At the r2SCAN level, orthorhombic GeMoNi in Pnma shows an average atomic basin volume of molybdenum from Bader analysis of 14.7 Å³, an average atomic basin volume of nickel from Bader analysis of 11.6 Å³ and an average atomic basin volume of germanium from Bader analysis of 13.9 Å³. At the r2SCAN level, monoclinic AgNiS3Ti in P21/m shows an EFG V_zz (Ti) of 1.55 ×10²¹ V/m², an electric field gradient asymmetry η at the titanium nucleus of 0.50, an absolute value of the nuclear quadrupole coupling constant of titanium of 9.27 MHz and a highest nuclear quadrupole resonance frequency of titanium of 1.94 MHz. At the r²SCAN+rVV10 level, Cs4La3CeTe8 in R-3m shows an energy above the convex hull of 0.0 meV/atom, an E_coh per atom of 4.25 eV/atom, a ρ of 5.13 g/cm^3 and a formation energy with SOC of -1.733 eV/atom. According to r²SCAN+rVV10, C8H10MnN4O6 in P21/c has a calculated min. direct gap of 2.35 eV. At the r2SCAN level, tetragonal Ga16Ir3Y4 in P4/mmm shows an average net Bader charge per Y atom of 1.58 e, an average net Bader charge per Ir atom of -1.43 e and an average net Bader charge per Ga atom of -0.13 e. At the r²SCAN+rVV10 level, monoclinic LiPa2Se6Tl3 in C2/m shows a m_e* (DOS) of 2.2 m_0, an effective DOS N_c (T = 300 K) of 8.2e+19 cm^-3, a separation between the lowest conduction band and the next one of the same spin of 0.09 eV, a hole DOS effective mass of 17 m_0, a valence band effective density of states N_v at 300 K of 1.8e+21 cm^-3 and a valence-band separation E_v1 − E_v2 within the VBM spin channel of 0.05 eV. According to r2SCAN, cubic IrSnV6 in Pm-3 has a density of states at the Fermi level of 0.90 per eV per atom. At the r2SCAN level, rhombohedral Ca3Pd2 in R-3 shows a real part ε_1 of the complex permittivity for 633 nm light of -7.2 and an imaginary part of the dielectric constant at a wavelength of 633 nm of 9.2.